DFT results

When scandium thiophosphate (space group P-1) is calculated with HSE06, the theoretical minimum direct band gap is 2.89 eV. We ran r²SCAN on the (120) surface of MgSnN2 (space group Pna21) and found that its VBM depth below vacuum is 4.67 eV. When LuRhGe (space group Pnma) is calculated with r²SCAN+rVV10, the modulus of elasticity in shear is 67 GPa and the Young's modulus (Y) is 175 GPa. When Cd4ZnTe5 (space group R3m) is calculated with G0W0 with spin-orbit coupling, the theoretical Eg is 1.52 eV. Measurements on Cd0.8Zn0.2Te (alloy, F-43m) find an optical gap of 1.57 eV (300 K, transmission cut-on energy, optical transmission).